DFT results

gaseous ReS, name: rhenium monosulfide by ωB97M-V//ωB97X-D3(BJ) => Re-centred 6s character of the orbital holding the additional electron in the structurally relaxed anion 73 %, Re-centred 5d character of the orbital holding the additional electron in the structurally relaxed anion 20 %, proportion of the added electron's orbital lying outside the occupied shells of the free atoms at the optimized anion geometry 6 %, RMS radius of the excess-electron orbital in the relaxed anion 2.0 Å
gaseous ReBr2, name: rhenium dibromide by ωB97M-V//ωB97X-D3(BJ) => Re-centred 6s character of the orbital holding the additional electron in the structurally relaxed anion 52 %, Re-centred 5d character of the orbital holding the additional electron in the structurally relaxed anion 46 %, RMS radius of the excess-electron orbital in the relaxed anion 1.8 Å